RPBE gives 4-atom Cu nucleus on a Rh(111) substrate (unreacted on the surface) (remark: the same calculation in r2SCAN+rVV10 missed its lab check) an energy of the heaped or upright form less the flat-lying form of 0.66 eV.